formula  space group  case  theory  result
Ca2Ti2SnSiO10  C2  +2.25% biaxial strain in the (010) plane, other dimensions held  r2SCAN+D3(BJ)  strain energy E_s 9.635 meV/atom; average in-plane normal stress (+ tensile, − compressive) 5.336 GPa
monoclinic ordered AgBSe0.5Te1.5  C2, #5  ε_biax = -1.5% in the (001) plane  DFT-PBEsol  strain energy E_s 3.217 meV/atom; average in-plane normal stress (+ tensile, − compressive) -1.593 GPa
Y2ZnIn  Fm-3m  +1.5% biaxial strain in the (110) plane  CHGNet 0.3.0 (machine-learned potential)  strain energy E_s 1.275 meV/atom; average in-plane normal stress (+ tensile, − compressive) 0.534 GPa
tetragonal La2O2Se  I4/mmm, #139  ε_biax = -1% in the (001) plane  PET-OMat-S (machine-learned potential)  strain energy E_s 2.448 meV/atom; average in-plane normal stress (+ tensile, − compressive) -1.897 GPa
triclinic ZnPbSn2P3Sb  P1, #1  ε_biax = +0.5% in the (100) plane  PET-OMAD-S (machine-learned potential)  strain energy E_s 0.081 meV/atom; average in-plane normal stress (+ tensile, − compressive) 0.102 GPa
MgCd3SeTe3  P3m1  +1.5% uniaxial strain along [11-20]  DFT-PBEsol  strain energy E_s 0.826 meV/atom; uniaxial stress (+ tensile, − compressive) 0.544 GPa
monoclinic InAlBP3  Cm, #8  +2.4% strain along the [010] axis, no transverse cell relaxation  WC  strain energy E_s 4.761 meV/atom; uniaxial stress (+ tensile, − compressive) 3.551 GPa
monoclinic InAsS  P21/m, #11  uniaxial strain ∥ [100]: +1.6%  r2SCAN+SOC  strain energy E_s -0.188 meV/atom; uniaxial stress (+ tensile, − compressive) 0.046 GPa